## Na₂Ba₂Ta₃O₁₀(001) surface in I4/mmm
r²SCAN results
surface energy: 0.68 J/m²

## RbAu₅(30-31) surface in P6/mmm
r²SCAN results
surface energy: 0.69 J/m²

## NiSi₂ (nickel disilicide) in Pnnm, (010) surface, nonmagnetic calculation
r²SCAN results
surface energy: 1.15 J/m²

## BaSrIrAg(001) surface in Pmmn
GGA-PBE results
surface energy: 0.15 J/m²

## Nb3S4 in P63/m, (10-10) surface
GGA-PBE results
surface energy: 0.71 J/m²

## CeZr₃(111) surface in Pm-3m
GGA-PBE results
surface energy: 1.18 J/m²

## Li2Ac3Rh7 in R-3m, (10-11) surface
r²SCAN results
surface energy: 1.32 J/m²

## YbThIr(010) surface in Cmcm
r²SCAN+rVV10 results
surface energy: 0.73 J/m²